First-principles data

Ru: the Ru(0001) surface with 2 O and 1 H added, structure f99b30
functional: PBEsol
relative energy (starting structure = 0): 0.27 eV

chalcopyrite CaGeN₂
functional: the study of doping limits (r2SCAN, against HSE06's band edges)
n-type doping limit below the CBM: 1.42 eV

ScRh₆P₄ (space group P-6), (20-21) face
functional: RPBE
RPBE ΔE_ads(*C): 2.51 eV
RPBE ΔE_ads(*O): -0.34 eV
carbon adsorption energy minus oxygen adsorption energy calculated with the RPBE functional: 2.85 eV

LaMg₂Pd (space group Cmcm)
functional: r2SCAN
net magnetization: 0.00 Bohr magnetons per atom

ordered K₀.₅Na₂.₅P (space group Immm), (0 1 0) face
functional: r2SCAN+rVV10
electron affinity χ from a semilocal functional: 2.34 eV
IE (semilocal DFT): 2.61 eV

Cu2Sb (space group P4/nmm)
functional: PBE
net magnetization: 0.00 Bohr magnetons per atom

PaRuSi2 (space group Cmcm)
functional: r2SCAN
formation energy per atom: -0.77 eV per atom

La₂CI₂ (space group R-3m)
functional: r2SCAN+rVV10
sliding energy barrier: 1.32 meV/Å²

Sc₂CBr₂ (space group R-3m)
functional: optB86b-vdW
density ρ: 4.40 g/cm³
signed distance to the hull of all other phases (positive above): -40 meV/atom

Si: the Si(001) surface with 3 Al and 1 O added, structure cd44dc
functional: PBEsol
relative energy (starting structure = 0): -0.80 eV

MgNiO₃ (space group R-3)
functional: r2SCAN+U
net magnetization: 0.00 Bohr magnetons per atom

YCuSe₂ (space group P2/m)
functional: r2SCAN
formation energy per atom: -1.43 eV per atom

NaSrErF6 (space group P3)
functional: r2SCAN
remark: 4f moments left out
net magnetization: 0.00 Bohr magnetons per atom

ordered K₀.₅Na₀.₅ScO₂ (space group R-3m)
functional: r2SCAN
average volume per atom: 12.6 A^3/atom

CaY₂Se₄ (space group Imma)
functional: r2SCAN
average volume per atom: 28.4 A^3/atom

BaNi₁₂Be₆ (space group R-3m), (01-12) face, spin polarization neglected
functional: r2SCAN
work function φ: 4.18 eV